Within HSE06, an interstitial F atom paired with a lattice vacancy (Fᵢ–V_Ge) in germanium (Ge) (at the measured lattice, charge 0, spin 1/2, about Cs symmetry, nucleus: Ge with 4 Ge at 2.45 Å, 4.0 Å from the atom with the most spin) (remark: sensitive to the k-mesh; rough, as it's sensitive to the k-mesh; the isotropic part lacks core polarization) is found to have an isotropic ⁷³Ge hyperfine coupling a of -19.1 MHz and an axial ⁷³Ge hyperfine coupling b (A∥ = a + 2b) of -2.34 MHz.